K3Cu3As2 (R-3m, No. 166) was studied in DFT-HSE06, where its calculated band gap equals 2.05 eV.